First-principles data

Hf$_4$NbN$_4$ (I4/m, #87) by rVV10 → electronic DOS in a window of about ±0.2 eV centered on the Fermi energy 0.329 states/eV per atom